Computed values

r2SCAN+rVV10 predicts that the band of the Si-H stretch of SiH bonded to three Si (one mode per cell) beside the reacting site before the step SiH2Cl2(g) → SiHCl2* + H* (at two bonded surface atoms (bare Ge and bare Ge)) on H/Si(110) (H-capped everywhere but the reacting site) (A_cell = 1.3 nm²) (remark: not checked against measurements) has an absolute IR intensity A per cell (E-field perpendicular to the surface) of 12 km/mol.